When CO<sub>2</sub>* on O-precovered Mo(110), 6.2 O nm⁻² (1.12 nm² surface supercell) is calculated with rev-vdW-DF2, the minimum adsorbate–surface O–Mo distance is 2.18 angstrom, the minimum adsorbate–surface C–Mo distance is 2.11 angstrom and the max. O-C bond length (adsorbate) is 1.36 angstrom.